{"compound": "loss of one H atom from adsorbed CH₃C(O)NCH to the Ru(0001) surface, leaving CH₃C(O)NC* and H*", "method": "optB88-vdW//rev-vdW-DF2", "remark": "not checked against measurements", "reaction energy (each species adsorbed separately) [eV]": -0.25}
{"compound": "CHCC(ads) → CH(ads) + C2(ads) on Mo(321)", "method": "RPBE//rev-vdW-DF2", "remark": "not checked against measurements", "reaction energy (each species adsorbed separately) [eV]": -0.09}